Calculated properties

Formula; Space group; Case; Method; Remark; Result
polar orthorhombic (Pca21) HfO2 with Sn on 6.25% of the cation sites; -; (001) film at +2% biaxial strain, one quasi-random Hf30Sn2O64 cell, lowest unconstrained path found for polarization reversal in 32 formula units; HSE06 on r²SCAN+rVV10 geometries; "not checked against measurements; the path passes a structure below both polar states; its saddle is one of uniform reversal"; switching barrier 3.4 meV per formula unit
alpha-aluminium oxide; -; La_{Al}-La_{Al} complex, charge +1, spin 1/2, about C1 symmetry, nucleus: La with 10 O at 2.11 to 3.05 Å, part of the defect, 2.64 Å from the atom with the most spin; PBEsol on HSE06 geometries; -; net spin on the atom (in its Voronoi cell) 0.001 electrons
pristine (-111) facet of m-ZrO2; -; "surface Zr atom (bonded to 6 O and H; 0.9 Å below the adsorbate-free surface's top heavy atom) beside intact adsorbed SiH2(NEt2)2, coverage 0.75 per nm²"; HSE06 ΔSCF on r²SCAN+rVV10 geometries; "its lab check passed, but had no case like this; less sure for a transition metal in a compound"; core-level Zr 3d5/2 binding-energy shift (relative to the substrate's own line) -0.32 eV
Si(001)-2×1 surface without adsorbates; -; "band of the wag of SiH2 bonded to C and Ge (mixed with the rock of CH3 bonded to Si; Si-C stretch of CH3 bonded to Si; one mode per cell) at the reacting site after the step SiH3CH3(g) → SiH2CH3* + H* (at neighbouring atoms of two dimers in one row (bare Ge and bare Ge)), 2.4 nm² cell"; r²SCAN+rVV10; the product may have lower forms; share of the named motion in the band 43 %
bond-breaking step that turns adsorbed RuCl2(CO)3 into adsorbed RuCl(CO)3 plus chlorine adatom on Al/Ru-terminated RuAl(110); -; -; harmonic transition-state theory on r²SCAN+rVV10//rev-vdW-DF2; "the same calculation in rev-vdW-DF2 missed its lab check on barriers; the barrier may be too low, as DFT didn't follow the whole path; it probably has a faster way to split; the slab's lower magnetic state isn't used"; "log10 of the forward rate constant in s⁻¹ (200 °C) 11.4; log10 of the forward rate constant in s⁻¹ (300 °C) 11.5; log10 of the forward rate constant in s⁻¹ (400 °C) 11.5; log10 of the backward rate constant in s⁻¹ (300 °C, per site at unit coverages) 4.6; log10 of the reaction probability per collision from the gas (300 °C) 0.0"
a shorted capacitor of tetragonal (P4mm) PbZr0.5Ti0.5O3 (001) between Ag(001) electrodes; -; 16 cation planes thick, ending in (Zr,Ti)O2 below and PbO above, ordered alloy, fcc Ag strained to fit the film, single domain; PBEsol on r²SCAN+rVV10 geometries; "not checked against measurements; sensitive to the k-mesh; an interface reacted; a band edge may be pinned at the Fermi level"; difference between the polarities in the two interfaces' mean electron barrier (polarized up minus down) 0.63 eV
Ta (tantalum metal); Im-3m; Ar_{i} center, most stable site, Ar next to 6 Ta, Ar taken from Ar gas; RPBE on rescaled r²SCAN geometries; not checked against measurements; "solution energy (without zero-point energy) 9.16 eV; solution energy (with zero-point energy from r2SCAN) 9.21 eV"
La,Cl-codoped polar orthorhombic Hf0.5Zr0.5O2 (Pca2₁) with La on 6.25% of cation sites and Cl on 3.12% of anion sites; -; stress-free, one quasi-random Hf15Zr15La2O62Cl2 cell; HSE06; not checked against measurements; "lattice constant a 5.324 Å; lattice constant b 5.112 Å; lattice constant c 5.135 Å"
Hf(NEtMe)4 adsorbed on bare Ti(0001); -; coverage 0.64 per nm², intact; rev-vdW-DF2; at best metastable, as a reacted form is lower in r2SCAN+rVV10; shortest bond from adsorbate Hf to surface Ti 2.90 Å
gas-phase formation of Rh(CH3CH2O)(CO)2 and HCl from RhCl(CO)2 and CH3CH2OH by protonolysis; -; -; CCSD(T)//ωB97X-D3(BJ); the same calculation in ωB97M-V missed its lab check on transition metals' reaction enthalpies; reaction enthalpy at 298 K 42.3 kJ/mol
Si2H6* → 2 SiH3* on Si-terminated NiSi2(111) with 7.8 CO/nm² preadsorbed; -; 1.15 nm² cell; rev-vdW-DF2; "the layer has a lower arrangement that the search missed; counts from the reactant's rearranged layer; the top may be too high, as its layer is in a higher form than the reactant's; the layer is metastable"; "Si-Si distance in the transition state (breaking bond) 2.61 Å; magnitude of the transition state's imaginary frequency (rigid slab) 188 cm-1; net Bader charge on the adsorbate in the transition state 0.12 e; zero-point correction to the forward barrier -0.02 eV"
SiO2(101) (α-cristobalite, 4.9 single silanols/nm²); -; "band of the bend of OH bonded to Si (mixed with the Si-O stretch of OH bonded to Si; the higher in wavenumber of 2 such; one mode per cell) at the reacting site after the step O-HfI3* + H2S → O-HfI2(SH)* + HI (earlier: HfI4 binds at O-H and loses I as HI), 1.6 nm² cell"; PBEsol; "such values missed their lab check in r2SCAN+rVV10; the product may have lower forms"; harmonic wavenumber 1001 cm-1
bond-breaking step RuO4* → RuO3* + O* on hydrogen-precovered ruthenium (10-15), 14.8 H nm⁻²; -; 1.35 nm² cell; harmonic transition-state theory on rev-vdW-DF2; "this method missed its lab check on clean surfaces' barriers; the layer has a lower arrangement that the search missed; may be too fast, as any rise to the separated fragments isn't counted; further bonds break past the saddle"; log10 of the reaction probability per collision from the gas (300 °C, if the layer doesn't block it) 0.0
HfF4 (100) surface; -; ligand transfer F* + Sn(acac)2 → acac* + SnF(acac), which hands acac to a top Hf atom (originally bonded to 6 F), 1.52 nm² cell; RPBE//r²SCAN+rVV10; "r2SCAN+rVV10 missed its lab check on barriers; a lower path may exist; a more strongly bound state lies off this path; no saddle was found"; overall barrier (largest rise from any state to a later one, desorption included) 0.42 eV
OH* + * → H* + O* on Si/Ti-terminated Ti5Si3(0001), with * a surface site; -; -; r²SCAN+rVV10//rev-vdW-DF2; "not checked against measurements; run without spin, with rev-vdW-DF2's change with spin added; the program warned about an electronic state; an adsorbed atom has sunk below the surface"; reaction energy (each species adsorbed separately) -2.52 eV
Si3H8* → SiH3SiHSiH3* + H* over Si-terminated TaSi2(10-12) in the presence of 7.9 CH3 per nm²; -; 1.53 nm² cell; rev-vdW-DF2; "this method missed its lab check on clean surfaces' barriers; the surface itself rearranges; the layer rearranges into a lower form than its reference; an adsorbed state may be short-lived; it may split as it lands; the layer has a lower arrangement that the search missed; the saddle has no imaginary mode on a rigid slab; counts from the reactant's rearranged layer; the top may be too high, as its layer is in a higher form than the reactant's; the saddle is mainly another motion than the bond's breaking; further bonds break past the saddle"; activation barrier from the adsorbed reactant 1.60 eV
precursor complex for gas-phase protolysis, V(N(CH3)2)4 + HCOOH → V(N(CH3)2)3(HCOO) + HN(CH3)2; -; doublet; PBE0-D3(BJ)//ωB97X-D3(BJ); not checked against measurements; enthalpy at 298 K relative to the separated reactants -44.8 kJ/mol
amorphous InZnO_x (In/Zn = 2/1); -; O atom (bonded to 2 In and 1 Zn at 1.88 to 2.07 Å), defect-free, quenched sample 4; r²SCAN with semicore states; "such values missed their lab check; a learned potential made the glass"; quadrupole coupling C_Q of ¹⁷O 5.22 MHz
cleavage of one H atom from adsorbed CH3C(O)CHCCH to form CH2C(O)CHCCH* and H* on the Sc/Si termination of ScSi(010) (axes chosen so that c < a < b); -; -; RPBE//rev-vdW-DF2; -; activation barrier from the adsorbed reactant 1.27 eV
amorphous InGaO_x (In/Ga = 1/5); -; "O atom (of a hydroxyl; neighbours Ga at 2.00 Å (which has 5 O), In at 2.23 Å (6 O), Ga at 2.26 Å (6 O); H at 0.981 Å; 0.98 Å from the defect) at interstitial H (charge +1; as a hydroxyl; nearest metals Ga at 2.4 Å, Ga at 2.6 Å, Ga at 2.7 Å, In at 2.8 Å and In at 2.9 Å)"; LAK on r²SCAN geometries; "such values missed their lab check; a learned potential made the glass"; "quadrupole coupling C_Q of ¹⁷O -5.40 MHz; field-gradient asymmetry η 0.53"
gaseous ZnH(NH2); -; name: amidohydridozinc; G0W0@ωB97X-D3(BJ)//ωB97X-D3(BJ); not checked against measurements; "binding energy of occupied level 2 (counted from the highest, with levels of like energy grouped) 11.5 eV; binding energy of occupied level 3 (counted from the highest, with levels of like energy grouped) 13.0 eV; binding energy of occupied level 4 (counted from the highest, with levels of like energy grouped) 15.6 eV; binding energy of occupied level 5 (counted from the highest, with levels of like energy grouped) 17.2 eV; binding energy of occupied level 6 (counted from the highest, with levels of like energy grouped) 17.4 eV; binding energy of occupied level 7 (counted from the highest, with levels of like energy grouped) 25.7 eV"
monoclinic gallia; -; Hg_{Ga} center, charge -1, on the Ga site with 6 O at 1.94 to 2.07 Å; r2SCAN; -; "Bader charge of Ga (one atom 3.3 Å from the defect's centre, the lower in value of 2 sorts there) 1.90 e; Bader charge of Ga (mean over 2 atoms 3.3 Å from the defect's centre, the higher in value of 2 sorts there) 2.00 e; Bader charge of Ga (one atom 3.4 Å from the defect's centre) 1.91 e"
diffusion of gold in bulk iridium; -; -; PBEsol; the same calculation in r2SCAN missed its lab check; "energy of the substitutional Au above the most stable state of Au there 0.00 eV; energy of the pair of substitutional Au and a vacancy on Ir sites above the most stable state of Au there 1.57 eV"
intermediate of the gas-phase oxidative addition Ru(Me-amd)2(CO) + CH4 → RuH(Me-amd)2(CH3)(CO); -; "singlet, with both the old and the new bonds; Me-amd: N,N'-dimethylacetamidinate"; ωB97M-V//ωB97X-D3(BJ); not checked against measurements; enthalpy at 298 K relative to the separated reactants -13.7 kJ/mol
reaction Ni(EtCp)2* → Ni(cyclo[C(CHCH3)CHCHCHCH])(EtCp)* + H* on Ni/Si-terminated NiSi(111) precovered with 5.2 Cl per nm²; -; 1.54 nm² cell; harmonic transition-state theory on rev-vdW-DF2; "this method missed its lab check on clean surfaces' barriers; the layer rearranges into a higher form than its reference, and a lower one may exist; the search may have missed a lower arrangement of the layer; may be too fast, as any rise to the separated fragments isn't counted"; "log10 of the forward rate constant in s⁻¹ (200 °C) 5.5; log10 of the forward rate constant in s⁻¹ (300 °C) 6.9; log10 of the forward rate constant in s⁻¹ (400 °C) 7.9"
wurtzite AlN(0001) thin-film capacitor with its top and bottom Pt(111) electrodes shorted together; -; 8 cation planes thick, fcc Pt strained to fit the film, abrupt single-domain model, with 1 N added for each outermost cation at its top interface, polarized toward the top interface; RPBE on r²SCAN+rVV10 geometries; "not checked against measurements; an electrode reconstructed; an electrode reconstructed in the reference capacitor"; shift of the top interface's electron barrier from the stoichiometric interface's -1.11 eV
Au(O) Σ11 (113)/[1-10] symmetric tilt grain boundary, fcc Au host with O at the boundary; -; one solute atom per 0.71 nm²; r2SCAN; this method missed its lab check; segregation energy from an interstitial site in bulk Au (negative if bound) (most stable site) -0.32 eV
GaN(10-10) with one NH2 on each surface Ga atom and one H on each surface N atom; -; "Cl atom (bonded to Hf; accepting an H bond from N; one of 2 alike) of intact adsorbed HfCl4, coverage 1.01 per nm²"; PBEsol ΔSCF on r²SCAN+rVV10 geometries; its lab check passed, but had no case like this; core-level Cl 2p3/2 binding energy (from the vacuum level of the adsorbate-free surface, calibrated to one measured line) 202.76 eV
gas-phase abstraction MoHCp(CO)3 + Cl → MoCp(CO)3 + HCl; -; -; transition-state theory with Eckart tunneling on ωB97M-V//ωB97X-D3(BJ); "not checked against measurements; in ωB97M-V at 300 °C it's limited by collisions, so only an upper bound; overstated, as the saddle lies below the reactants"; "log10 of the reaction probability per collision (100 °C, high-pressure limit) 0.0; log10 of the reaction probability per collision (200 °C, high-pressure limit) 0.0; log10 of the reaction probability per collision (300 °C, high-pressure limit) 0.0; log10 of the reaction probability per collision (400 °C, high-pressure limit) 0.0"
wurtzite zinc(II) oxide; P63mc; N_{O}-Ga_{Zn} complex, in its lowest form at each charge; DD-r²SCAN; not checked against measurements; "relaxation volume (charge 0) -0.3 Å³; slope of the formation energy with tensile biaxial strain in the (001) plane (charge 0) 6 meV/%; slope of the formation energy with tensile strain under uniaxial stress along [100] (charge 0, minimum over orientations) 1 meV/%; slope of the formation energy with tensile strain under uniaxial stress along [100] (charge 0, maximum over orientations) 3 meV/%"
zinc-blende ZnTe; -; Bi_{Zn} center; DD-RSH-CAM; "a charge may not be stable; a further charge may be stable"; lowest stable charge -3 e
Ti in place of one Co atom 1.9 Å below the Co/Si-terminated CoSi2(110) surface; -; Ti relaxes off the site; BEEF-vdW on rescaled rev-vdW-DF2 geometries; "the same calculation in rev-vdW-DF2 missed its lab check on pure metals; metastable, as the impurity lies lower away from the site; reference state: metastable, as the impurity lies lower away from the site"; segregation energy (from the like site 3.8 Å deep, negative if this site is favored) -0.52 eV